Simulation summary

| Formula | Space group | Case | Method | Remark | Common logarithm of the equilibrium He-to-host atom ratio in solid solution at 100 °C | Common logarithm of the equilibrium He-to-host atom ratio in solid solution at 400 °C | Common logarithm of the equilibrium He-to-host atom ratio in solid solution at 800 °C |
|---|---|---|---|---|---|---|---|
| Ta (tantalum) | P4₂/mnm, #136 | He trapped at a vacancy, the lowest of the inequivalent Ta sites, vacancies in equilibrium, under 1 bar of He, if no compound forms | RPBE on rescaled r2SCAN geometries | not checked against measurements | -71.4 | -42.4 | -28.9 |